Crystal & System & Functional & Remark & Insertion energy (from the gas phase, negative when bound) [eV] \\
\hline
amorphous phosphosilicate with a 1:8 phosphorus-to-silicon atom ratio (represented by Si32P4O74) & one H2 molecule, lowest-energy site in one cell, centered 3.02 Å from the nearest atom of the pristine glass, shortest contact H–O 2.79 Å & r2SCAN on r2SCAN+rVV10 geometries & not checked against measurements; the glass is a bond-switching model & -0.05 \\